Simulation summary

Ta3Ti2Ru7 intermetallic in No. 164 | DFT-PBEsol (remark: doubtful: the cell and its end members may not have kept one structure) | formation energy referenced to the P-3m1 phases of Ti5Ru7 and Ta5Ru7 18.95 meV per atom